Calculated properties

Q: What does HSE06@PBE give for the (11-20) surface of HgZnSSe (R3m) (4.1 Å film)?
A: The theoretical bandgap energy is 2.66 eV.

Q: What does SevenNet-l3i5 (machine-learned potential) give for SrBa3 (Fm-3m)?
A: The ΔHf is 0.00 eV/atom.

Task: estimate the DFT-PBE result for a neutral Nb vacancy in TiNbGe4 (Amm2) (30-atom cell).
Answer: average outward relaxation of the first-neighbor shell around the defect -0.092 Å and maximum change in position of a host atom 0.161 Å

Task: estimate the DFT-PBE result for the (11-20) surface of ZnLiSb (P63mc) (6.5 Å film).
Answer: ionization energy 4.35 eV

Q: What does WC give for a neutral vacancy on the aluminum sublattice (VAl) in AlInN2 (P3m1) (36-atom cell)?
A: The total magnetization of the cell is 2.945 μB and the maximum local spin moment is 0.593 μB.

Task: estimate the DFT-r2SCAN result for a (11-20) slab of InN (about 7 Å thick, with Al for the outermost In).
Answer: theoretical bandgap energy 1.55 eV

Q: What does WC give for the (0001) surface of ilmenite-type SnZnO3 (9.5 Å film)?
A: The ionization energy is 6.77 eV.

Q: What does PBE+D3(BJ) give for Pb3SnI8 (P2/m)?
A: The effective mass of electrons is 0.34 m0.

Q: What does DFT-PBEsol give for Li2AgSn (Fm-3m)?
A: The theoretical bandgap energy is 0.00 eV.

Q: What does MACE-MPA-0 (machine-learned potential) give for NbP (I41md)?
A: The average volume per atom is 15.5 Å³/atom.

Task: estimate the DFT-PBEsol result for Ta2CN (P3m1).
Answer: average volume per atom 13.3 Å³/atom

Task: estimate the PBE+D3(BJ) result for SnTaSe4 (P2/m).
Answer: average volume per atom 24.2 Å³/atom